First-principles data

gallium indium nitride (Ga5InN6) (P3m1, No. 156), -0.5% equibiaxial strain in (0001) / r²SCAN+rVV10 / volume: 11.9 Å³ per atom
VHfS2Se2, 2D sheet, uniaxially strained by +1% along a shortest lattice vector / PBE / net magnetic moment: 0.18 μB per atom
bismuth ferrite (P4mm, No. 99), +1.6% equibiaxial strain in (001) / mBJ / net magnetic moment: 0.00 μB per atom [experiment: BiFeO3 (perovskite): saturation moment per atom 0.01 μB (in a saturating field, 5 K, weak ferromagnetism of canted antiferromagnet, epitaxial film, SQUID magnetometry)]
H2FeO2, sheet, -0.5% biaxial strain in its plane / HSE06 / largest spin moment on one atom: 3.504 μB